Computed values

HgSnSe (P3m1), (11-20) surface, 4.1 Å film by HSE06 => computed direct band gap 1.819 eV